missing O atom near the interface of SiO2 on a relaxed Si0.25Ge0.75(001) substrate, 2.9 Å deep in the a-SiO2 layer measured from interface 2, bonded to 2 Si / DFT-r2SCAN (remark: one site in one model; shallow levels aren't counted) / charge state stable throughout the band gap of Si0.25Ge0.75: 0.00 e